At the DFT-PBEsol level, Sn3SiO8 (P2/m) shows a volume of 11 Å³/atom.

At the WC level, Cd4ZnSe5 (I-4m2) (remark: doubtful: it includes the strain energy of another functional's geometry) shows a formation energy of -0.6 eV/atom.